At the r²SCAN level, Zr2Ru5AlSi2 in P4/mbm shows an average net Bader charge per Zr atom of 1.72 e, an average net Bader charge per Ru atom of -1.31 e, an average net Bader charge per Al atom of 1.73 e and an average net Bader charge per Si atom of 0.70 e. According to r²SCAN, CoPtGe2 in Pmc21 has an average net Bader charge per Co atom of -0.10 e, an average net Bader charge per Pt atom of -0.68 e and an average net Bader charge per Ge atom of 0.39 e. At the r²SCAN level, ScIrPdAl in F-43m shows an average net Bader charge per Sc atom of 1.62 e, an average net Bader charge per Ir atom of -2.27 e, an average net Bader charge per Pd atom of -1.11 e and an average net Bader charge per Al atom of 1.76 e. At the r2SCAN+rVV10 level, Tl3RuBr6 in P21/c shows an average net Bader charge per Tl atom of 0.69 e, an average net Bader charge per Ru atom of 0.94 e and an average net Bader charge per Br atom of -0.50 e. At the r2SCAN+rVV10 level, Ag2InGeSe4 in Pmn21 shows an average net Bader charge per Ag atom of 0.33 e, an average net Bader charge per In atom of 1.05 e, an average net Bader charge per Ge atom of 0.88 e and an average net Bader charge per Se atom of -0.65 e. According to r2SCAN+rVV10, GePSe in Pnna has an average net Bader charge per Ge atom of 0.83 e, an average net Bader charge per P atom of -0.29 e and an average net Bader charge per Se atom of -0.54 e. According to r2SCAN+U, Ba5Sm8Mn4O21 in I4/m has an average net Bader charge per Ba atom of 1.53 e, an average net Bader charge per Sm atom of 2.12 e, an average net Bader charge per Mn atom of 1.41 e and an average net Bader charge per O atom of -1.44 e. At the r²SCAN level, YMnAl5 in P4/mmm shows an average net Bader charge per Y atom of 1.34 e, an average net Bader charge per Mn atom of -2.06 e and an average net Bader charge per Al atom of 0.14 e. At the r2SCAN+rVV10 level, C28H32B2N8O2S4U in P-1 shows an average net Bader charge per N atom of -1.39 e, an average net Bader charge per H atom of 0.03 e, an average net Bader charge per U atom of 2.68 e, an average net Bader charge per B atom of 2.09 e, an average net Bader charge per C atom of 0.21 e and an average net Bader charge per O atom of -0.94 e. At the r2SCAN+rVV10 level, Hg3OCl2 in P-1 shows an average net Bader charge per Hg atom of 0.67 e, an average net Bader charge per O atom of -0.97 e and an average net Bader charge per Cl atom of -0.52 e. At the r²SCAN level, Y5Ga2Bi in I4/mcm shows an average net Bader charge per Y atom of 1.35 e, an average net Bader charge per Ga atom of -2.23 e and an average net Bader charge per Bi atom of -2.05 e. At the r2SCAN+rVV10 level, Tc2Br8F in P-1 shows an average net Bader charge per Tc atom of 1.54 e, an average net Bader charge per Br atom of -0.30 e and an average net Bader charge per F atom of -0.69 e. According to r²SCAN, CuAuF4 in I4/mcm has an average net Bader charge per Cu atom of 1.20 e, an average net Bader charge per Au atom of 1.35 e and an average net Bader charge per F atom of -0.64 e. At the r2SCAN+rVV10 level, CsDyCdSe3 in Cmcm shows an average net Bader charge per Cs atom of 0.81 e, an average net Bader charge per Dy atom of 1.90 e, an average net Bader charge per Cd atom of 0.65 e and an average net Bader charge per Se atom of -1.12 e. According to r2SCAN+rVV10, SnO in Cmce has an average net Bader charge per Sn atom of 1.33 e and an average net Bader charge per O atom of -1.33 e. At the r²SCAN level, Ti2IrAl in F-43m shows an average net Bader charge per Ti atom of 1.11 e, an average net Bader charge per Ir atom of -3.59 e and an average net Bader charge per Al atom of 1.38 e.